Simulation summary

## tetragonal GaAl2SbAs2 (No. 119), at 2 GPa
HSE06@PBE results
calculated band gap: 1.7 eV